First-principles data

Task: estimate the rev-vdW-DF2 result for the surface reaction CH3N(C)CH_ads → CH3NC_ads + CH_ads over Co(0001).
Answer: N-C distance in the transition state (breaking bond) 1.85 Å, magnitude of the transition state's imaginary frequency (rigid slab) 453 cm-1, net Bader charge on the adsorbate in the transition state -0.85 e and zero-point correction to the forward barrier -0.08 eV

Q: What does DFT (r2SCAN) give for an O atom (bonded to 2 In and 1 Zn; 3.50 Å from the defect) at interstitial H (charge +1; as a hydroxyl; nearest metals Ga at 2.3 Å, Zn at 2.6 Å, Zn at 2.8 Å, Ga at 3.3 Å and In at 3.5 Å) in amorphous InGaZnO4 of low density (5.24 g/cm³) (remark: not checked against measurements; a learned potential made the glass; without the cell's charged background, about 0.2 eV higher per unit of positive charge; with the core hole its sign may differ)?
A: The initial-state O 1s binding-energy shift (relative to its element's mean in the defect-free film) is -0.11 eV and the initial-state O 1s binding-energy shift (relative to the same atom without the defect) is 0.14 eV.

Q: What does r²SCAN+rVV10 on rescaled rev-vdW-DF2 geometries give for substitutional In at the Ni site 0.3 Å below the Ni/Si-terminated NiSi(111) surface (In relaxes to an off-site position, axes chosen so that b < a < c) (remark: the same calculation in rev-vdW-DF2 missed its lab check on pure metals; metastable, as the impurity lies lower away from the site; reference state: metastable, as a structure with a displaced host atom lies over 1 eV lower)?
A: The segregation energy (from the like site 4.0 Å deep, negative if this site is favored) is -2.79 eV.

Q: What does RPBE//rev-vdW-DF2 give for CH3NHCHCH2 adsorbed on Ru(0001) (remark: the same calculation in rev-vdW-DF2 missed its lab check)?
A: The adsorption energy (negative if bound) is -0.72 eV and the formation energy (against CH4(g), NH3(g) and H2(g)) is 3.31 eV.

Q: What does rev-vdW-DF2 give for the (210) surface of RhAl (Pm-3m) (outer planes as cut: Rh/Al/Rh/Al at depths of 0.0/0.7/1.3/2.0 Å) (remark: not checked against measurements)?
A: The work function is 4.6 eV.

Task: estimate the HSE06 on r²SCAN+rVV10 geometries result for wurtzite AlN with Gd on 16.7% of the cation sites ((0001) film at +3% biaxial strain, one quasi-random Al40Gd8N48 cell, lowest unconstrained path found for polarization reversal in 48 formula units) (remark: not checked against measurements).
Answer: switching barrier 50.1 meV per formula unit

Q: What does one-shot HSE06 on r²SCAN+rVV10 orbitals and geometries give for a freestanding (01-12)-oriented α-Al2O3 (corundum structure, R-3c) film 8 cation layers thick (planes indexed using lattice constants 4.8, 4.8, 13.0 Å, after adsorption of 1 HF on each face of the 24 Å² cell) (remark: not checked against measurements; sensitive to the arrangement of H; the k-mesh can miss a band edge)?
A: The ionisation energy (mean of both faces) is 9.04 eV, the electron affinity (mean of both faces) is 2.34 eV and the calculated band gap (counting any surface states) is 6.7 eV.

Task: estimate the DFT (LDA) result for orthorhombic Pca2₁ HfO2 (polar-phase (001) in-plane lattice, ε_∥ = +2%, this phase in its lowest-energy epitaxial orientation) (remark: not checked against measurements).
Answer: shortest edge of the pseudocubic cell 4.912 Å, middle edge of the pseudocubic cell 5.077 Å and longest edge of the pseudocubic cell 5.286 Å

Task: estimate the DFT (LDA) result for polar orthorhombic (Pca21) HfO2 with Lu on 12.5% of the cation sites and Ta on 12.5% of the cation sites (stress-free, one quasi-random Hf24Lu4Ta4O64 cell) (remark: not checked against measurements).
Answer: lattice constant a 5.185 Å, lattice constant b 4.983 Å and lattice constant c 5.006 Å

Task: estimate the r²SCAN-D4//ωB97X-D3(BJ) result for the gas-phase ion-pair formation e⁻ + GeCl3(OPh) → GeCl2(OPh)⁺ + Cl⁻ + e⁻ (remark: not checked against measurements).
Answer: thermochemical threshold energy at 0 K 8.21 eV

Task: estimate the r²SCAN+rVV10 result for InMe3 adsorbed on α-cristobalite SiO2(101) with 4.9 F per nm² (associative (non-dissociative) adsorption at 0.61 nm⁻²).
Answer: deformation energy of the surface 0.02 eV, deformation energy of the adsorbate 0.01 eV, interaction energy of the deformed adsorbate and surface -0.52 eV and nonlocal dispersion term of the adsorption energy -0.26 eV

Task: estimate the r²SCAN on HSE06 geometries result for the complex formed by a vacancy on the nitrogen sublattice and oxygen substituting for nitrogen in β-Si3N4 (charge +1, spin 1/2, on the N site with 3 Si at a mean 1.73 Å and the N site with 3 Si at a mean 1.74 Å, about Cs symmetry, nucleus: Si with 2 N at 1.76 Å, with the most spin) (remark: this charge is never the stable one).
Answer: net spin on the atom (in its Voronoi cell) 0.229 electrons

Task: estimate the PW6B95-D3(BJ)//ωB97X-D3(BJ) result for the gas-phase protolysis Ir(acac)(CO)2 + HCOOH → Ir(HCOO)(CO)2 + Hacac (Hacac: acetylacetone (enol), acac: acetylacetonate) (remark: the same calculation in ωB97M-V missed its lab check on activation energies; the saddle lies below the separated products; a lower saddle may exist).
Answer: activation enthalpy at 298 K (from separated reactants, singlet path) 35.6 kJ/mol

Q: What does rev-vdW-DF2 give for adsorbed IrI2 on Al/Ir-terminated IrAl(110)?
A: The shortest bond from adsorbate Ir to surface Al is 2.38 Å, the shortest bond from adsorbate Ir to surface Ir is 2.82 Å, the shortest bond from adsorbate I to surface Ir is 2.75 Å and the Ir-I bond length within the adsorbate is 2.59 Å.

Task: estimate the DFT (r2SCAN) result for Hf0.5Zr0.5O2 in the tetragonal P42/nmc structure with Sc replacing 6.25% of the cations, charge-balanced by vacancies on 1.56% of the O sites (in-plane cell vectors of the polar phase's (111) plane scaled by 0% biaxial strain, own orientation of lowest energy, one special quasi-random Hf15Zr15Sc2O63 cell) (remark: not checked against measurements).
Answer: shortest edge of the pseudocubic cell 5.074 Å, middle edge of the pseudocubic cell 5.076 Å and longest edge of the pseudocubic cell 5.196 Å

Task: estimate the r²SCAN+rVV10 result for a freestanding ZrO2 membrane with (-101) faces and 8 cation layers, derived from the monoclinic P21/c polymorph (with 4 adsorbed H2O per face in a 35 Å² surface unit cell) (remark: not checked against measurements).
Answer: energy relative to the bulk monoclinic (P21/c) phase and free H2O at 0 K -164.6 meV per cation

Task: estimate the hybrid DFT (HSE06) result for Si substitutional at the Se site of freestanding single-layer InSe (remark: not checked against measurements).
Answer: formation energy when neutral (from diamond-structure Si and solid Se) 3.23 eV

Q: What does DFT (r2SCAN) give for a suspended 0.63 nm diameter [111]-oriented nanowire of TiN (#225) (24 atoms per unit cell, composition Ti12N12) (remark: magnetic here, unlike the bulk, perhaps spuriously)?
A: The mean change in bond length on relaxing from the ideal cut is -4.6 % and the largest distance between nuclei across the wire is 4.9 Å.

Task: estimate the r²SCAN-D4//ωB97X-D3(BJ) result for the gas-phase dissociative electron attachment e⁻ + TaCl3Br2 → TaCl3Br + Br⁻ (remark: not checked against measurements).
Answer: thermochemical threshold energy at 0 K -0.24 eV

Task: estimate the scalar-relativistic r²SCAN result for a pair of neutral Pd and Ir atoms in vacuum (lowest-energy state found, μ > 0 for Ir(δ+) polarity).
Answer: dipole moment (1.5 Å apart) 0.17 D, dipole moment (1.6 Å apart) -0.06 D, dipole moment (1.8 Å apart) -0.98 D, dipole moment (2 Å apart) -1.60 D and dipole moment (2.2 Å apart) -1.20 D

Task: estimate the DFT (PBEsol) result for germanium-doped ZrO2 in the polar Pca2_1 phase, Ge on 3.12% of cation sites (unstressed, disorder represented by a single Zr31GeO64 quasirandom cell) (remark: not checked against measurements).
Answer: mean optical permittivity 5.50

Task: estimate the DFT (r2SCAN) result for an O atom (neighbours Zn at 1.95 Å (which has 4 O), In at 2.18 Å (6 O), In at 2.20 Å (4 O), In at 2.23 Å (5 O); 2.85 Å from the defect) at an O vacancy holding two H (charge 0; as two H on metals; the missing O was bonded to 2 In and 2 Zn; nearest metals Zn at 1.8 Å, In at 2.2 Å, In at 2.4 Å, Zn at 3.0 Å and Ga at 3.4 Å) in amorphous oxide with a metal composition of In:Ga:Zn = 1:1:2 (remark: such values missed their lab check; a learned potential made the glass).
Answer: quadrupole coupling C_Q of ¹⁷O 1.76 MHz and field-gradient asymmetry η 0.42

Q: What does HSE06 on r²SCAN geometries give for Fd-3m Si_(1−x)Te_x with x = 1.85% (9.2×10²⁰ substitutional Te atoms per cm³) (periodic charge-neutral doping, pristine r2SCAN lattice constants, SOC not included) (remark: this method missed its lab check)?
A: The Fermi level above the valence band edge is 1.419 eV, the optical effective mass of the electrons is 0.392 m_e and the unscreened plasma energy is 2.54 eV.

Task: estimate the CCSD(T)//ωB97X-D3(BJ) result for Cl atom loss from gaseous AlCl2(OH2) to form AlCl(OH2) (remark: not checked against measurements).
Answer: bond dissociation energy at 0 K 3.50 eV